When zinc pyroarsenate (Zn2As2O7) [C2/c] is calculated with r²SCAN, the avg. distance from Zn to its 5 NNs is 2.030 Å.